According to MACE-MPA-0+D3(BJ) (machine-learned potential), W₂Mo₃S₆Se₄ [Cm] (remark: without LO-TO splitting) has a highest optical phonon frequency at Γ of 436 cm^-1.

At the PBEsol level, Fe4PdNi7 [P-1] (remark: without LO-TO splitting) shows a highest optical phonon frequency at Γ of 295 cm^-1.

According to PET-MAD-S 1.6 (machine-learned potential), ZrTiGe [P6̄2m] (remark: without LO-TO splitting) has a highest optical phonon frequency at Γ of 286 cm^-1.

At the PET-OMat-S (machine-learned potential) level, Mo3Cr [P4/mmm] (remark: without LO-TO splitting) shows a highest optical phonon frequency at Γ of 268 cm^-1.

According to MACE-MPA-0 (machine-learned potential), Ta₂WMoC₄ [P3m1] (remark: without LO-TO splitting) has a highest optical phonon frequency at Γ of 592 cm^-1.

According to PBEsol, La₄InTe₃ [I4/mmm] (remark: without LO-TO splitting) has a highest optical phonon frequency at Γ of 150 cm^-1.

At the MACE-MPA-0 (machine-learned potential) level, Ti₂MoAl [P4/mmm] (remark: without LO-TO splitting) shows a highest optical phonon frequency at Γ of 268 cm^-1.

At the PBEsol level, Ni₂AlP [P2₁/c] (remark: without LO-TO splitting) shows a highest optical phonon frequency at Γ of 417 cm^-1.

According to MACE-MPA-0 (machine-learned potential), Ni₃GeSe₄ [I4̄2m] (remark: without LO-TO splitting) has a highest optical phonon frequency at Γ of 235 cm^-1.

According to PBEsol, KCd₂F₅ [Immm] (remark: without LO-TO splitting) has a highest optical phonon frequency at Γ of 449 cm^-1.

At the EAM (force field) level, Co2PdNi3 [C2/m] (remark: without LO-TO splitting) shows a highest optical phonon frequency at Γ of 293 cm^-1.

At the rVV10 level, InRhF₆ [C2/m] (remark: without LO-TO splitting) shows a highest optical phonon frequency at Γ of 577 cm^-1.

At the PET-MAD-S 1.6+D3(BJ) (machine-learned potential) level, CaPS₃ [R3̄] (remark: without LO-TO splitting) shows a highest optical phonon frequency at Γ of 558 cm^-1.

At the PBEsol level, ordered InAs₀.₈Sb₀.₂ [Imm2] (remark: without LO-TO splitting) shows a highest optical phonon frequency at Γ of 218 cm^-1.

At the PET-OMAD-S (machine-learned potential) level, Al5As2Sb3 [R3m] (remark: without LO-TO splitting) shows a highest optical phonon frequency at Γ of 350 cm^-1.

At the PET-OMat-S (machine-learned potential) level, Pd₈Zn₂As [Immm] (remark: without LO-TO splitting) shows a highest optical phonon frequency at Γ of 277 cm^-1.